Calculated properties

Hf0.5Zr0.5O2:Lu (Pca2₁, 6.25% cation-site substitution, 1.56% of O sites vacant for charge balance), (001) growth plane, -2% biaxial strain, disorder represented by a single quasi-random Hf15Zr15Lu2O63 supercell; r²SCAN+rVV10; effective coordination number of lutetium 6.3; average bond length lav of Lu 2.198 Å; effective coordination number of hafnium 6.7; average bond length lav of Hf 2.115 Å; effective coordination number of zirconium 6.7; average bond length lav of Zr 2.127 Å